A C atom (in C6H15HfN2; bonded to 3 H and C; 4.1 Å above the adsorbate-free surface's top heavy atom) of the adsorbed product of the step O-Hf(NEtMe)3* → O-Hf(NEtMe)(NMeCHMe)* + HNEtMe (earlier: Hf(NEtMe)4 binds at O-H and loses NEtMe as HNEtMe) on hydroxylated α-cristobalite SiO2(101) (single silanols, 4.9 OH/nm²) (coverage 0.61 per nm²) was studied in HSE06 ΔSCF on r2SCAN+rVV10 geometries (remark: not checked against measurements; the product may have lower forms), where its C 1s core-level shift vs. C bound to 3 H and another C in gas-phase TEMAH equals -0.16 eV.
Within r2SCAN ΔSCF on r2SCAN+rVV10 geometries, a C atom (bonded to H, 2 C and Mg; one of 2 alike) of intact adsorbed MgCp2 on bare Ru(0001) surface (coverage 0.99 per nm²) (remark: not checked against measurements; partly dissociated, with a bond stretched by over 18%) is found to have a core-level C 1s binding-energy shift (relative to C bonded to H, 2 C and Mg in gaseous MgCp2, after adding the adsorbate-free surface's work function) of -0.51 eV, an initial-state part of the C 1s shift (relative to C bonded to H, 2 C and Mg in gaseous MgCp2, after adding the adsorbate-free surface's work function) of 1.96 eV and a final-state (screening) part of the C 1s shift (relative to C bonded to H, 2 C and Mg in gaseous MgCp2, after adding the adsorbate-free surface's work function) of -2.47 eV.
Within PBEsol ΔSCF on r2SCAN geometries, the complex formed by carbon on the oxygen site and sulfur on the oxygen site (C_O–S_O) in m-hafnium(IV) oxide (charge 0, on the O site with 3 Hf at 2.04 to 2.14 Å and the O site with 4 Hf at 2.14 to 2.25 Å, atom: C with 1 S at 1.82 Å and 4 Hf at 2.18 to 2.62 Å, part of the defect) (remark: such values missed their lab check) is found to have a C 1s XPS chemical shift vs. interstitial C (q = +4) of -9.43 eV.
A C atom (bonded to 3 H and S) of intact adsorbed MeSH on Mo(110), with half a layer of O in threefold hollows (2×1) (coverage 0.89 per nm²) was studied in r2SCAN ΔSCF on r2SCAN+rVV10 geometries (remark: not checked against measurements; at best metastable, as a reacted form is lower), where its core-level C 1s binding-energy shift (relative to C bonded to 3 H and S in gaseous MeSH, after adding the adsorbate-free surface's work function) equals -1.29 eV, its initial-state part of the C 1s shift (relative to C bonded to 3 H and S in gaseous MeSH, after adding the adsorbate-free surface's work function) equals 1.35 eV and its final-state (screening) part of the C 1s shift (relative to C bonded to 3 H and S in gaseous MeSH, after adding the adsorbate-free surface's work function) equals -2.64 eV.
Within r2SCAN ΔSCF, Ge on Si's site in 4H-SiC (space group P63mc) (4H polytype, charge 0, on the Si site with 4 C at 1.89 to 1.90 Å, atom: C with 3 Si at 1.87 to 1.88 Å and 1 Ge at 1.96 Å, 2.0 Å from the defect) (remark: such values missed their lab check) is found to have a C 1s binding energy shift with respect to the corresponding site in the pristine bulk of 0.04 eV, a C 1s binding energy minus its site-averaged value in the defect-free lattice of 0.07 eV, an initial-state component of the carbon 1s XPS chemical shift, referenced to the same crystallographic site in the defect-free host of 0.13 eV and a final-state contribution to the C 1s core-level shift relative to the same site in the perfect crystal of -0.09 eV.
A C atom (in C9H24HfN3; bonded to 2 H, N and C; C-N 1.46 Å, C-C 1.52 Å) of the adsorbed product of the step Hf(NEtMe)4 → Hf(NEtMe)3* + NEtMe* on bare α-Al2O3(0001) (coverage 0.73 per nm²) was studied in HSE06 ΔSCF on r2SCAN+rVV10 geometries (remark: not checked against measurements; the product may have lower forms), where its C 1s core-level shift with respect to C bound to 2 H, N and C in gaseous TEMAH equals -0.86 eV.
A C atom (bonded to 2 C and O, and to N of the surface) of intact adsorbed acetylacetone (enol) on clean (10-10)-oriented AlN surface (coverage 1.08 per nm²) was studied in r2SCAN ΔSCF on r2SCAN+rVV10 geometries (remark: not checked against measurements; at best metastable, as a reacted form is lower), where its C 1s CLS (ref. C in gas-phase acacH, bonded to O and 2 C, heavy-neighbour distances 1.31, 1.38 and 1.49 Å) equals -0.01 eV, its initial-state part of the C 1s shift (relative to C bonded to O and 2 C in gaseous Hacac, 1.31, 1.38 and 1.49 Å from its heavy neighbours) equals 1.33 eV and its final-state (screening) part of the C 1s shift (relative to C bonded to O and 2 C in gaseous Hacac, 1.31, 1.38 and 1.49 Å from its heavy neighbours) equals -1.34 eV.
A C atom (bonded to 2 H, C and Ru, and to 2 W of the surface) of intact adsorbed (2,4-dimethylpentadienyl)(ethylcyclopentadienyl)ruthenium on bare W(110) surface (coverage 0.88 per nm²) was studied in r2SCAN ΔSCF on r2SCAN+rVV10 geometries (remark: not checked against measurements; partly dissociated, with a bond stretched by over 18%), where its core-level C 1s binding-energy shift (relative to C bonded to 2 H, C and Ru in gaseous Ru(EtCp)(dmpd), after adding the adsorbate-free surface's work function) equals 0.51 eV, its initial-state part of the C 1s shift (relative to C bonded to 2 H, C and Ru in gaseous Ru(EtCp)(dmpd), after adding the adsorbate-free surface's work function) equals 3.13 eV and its final-state (screening) part of the C 1s shift (relative to C bonded to 2 H, C and Ru in gaseous Ru(EtCp)(dmpd), after adding the adsorbate-free surface's work function) equals -2.62 eV.
A C atom (in C4H10AlO; bonded to H, O and 2 C) of the adsorbed product of the step Si-H* + AlMe2(OiPr) → Si-AlMe(OiPr)* + CH4 on H-terminated Si(100)-(2×1) (one H per dimer atom) (coverage 0.85 per nm²) was studied in PBEsol ΔSCF on r2SCAN+rVV10 geometries (remark: not checked against measurements; the product may have lower forms), where its ΔBE(C 1s) vs. C bonded to H, O and 2 C in AlMe2(OiPr)(g) equals -1.07 eV.
A C atom (in C4H10AlO; bonded to 3 H and Al) of the adsorbed product of the step N-H* + AlMe2(OiPr) → N-AlMe(OiPr)* + CH4 on (0001) face of beta-Si3N4 bearing 6.0 NH2 and 6.0 NH species per square nanometre (coverage 0.67 per nm²) was studied in PBEsol ΔSCF on r2SCAN+rVV10 geometries (remark: not checked against measurements; the product may have lower forms), where its C 1s core-level shift with respect to C bound to 3 H and Al in gaseous dimethylaluminum isopropoxide equals -2.14 eV.
A C atom (bonded to 3 H and C) of intact adsorbed EtSH on hydroxylated monoclinic ZrO2 (-111) facet with 4.5 μ-OH groups per nm² (coverage 0.75 per nm²) was studied in r2SCAN ΔSCF on r2SCAN+rVV10 geometries (remark: not checked against measurements; at best metastable, as a reacted form is lower), where its C 1s core-level shift vs. C bonded to 3 H and C in gaseous EtSH equals -0.83 eV, its initial-state part of the C 1s shift (relative to C bonded to 3 H and C in gaseous EtSH) equals 0.31 eV and its final-state (screening) part of the C 1s shift (relative to C bonded to 3 H and C in gaseous EtSH) equals -1.14 eV.
A C atom (bonded to 1 C at 1.52 Å and 3 Si at 1.95 to 2.01 Å; 1.5 Å from the defect's centre; 1.3 Å into the 4H-SiC from the interface at the Si face (0001) of 4H-SiC) at a C dangling bond (backed by three C, a C on a Si site of the top layer) (charge +1; 1.2 Å into the 4H-SiC from the interface at the Si face (0001) of 4H-SiC) in a stack of SiO2 on the polar faces of 4H-SiC (model 4) was studied in PBEsol ΔSCF on HSE06 geometries (remark: atoms' shifts narrowly missed their lab check; one small model of the interface), where its EB(C 1s, with defect) − EB(C 1s, same atom without defect) equals 0.87 eV, its C 1s core-level shift in the initial-state approximation, with respect to the same atom in the absence of the defect equals 1.02 eV and its final-state term of ΔEB(C 1s) relative to the same atom in the defect-free model equals -0.15 eV.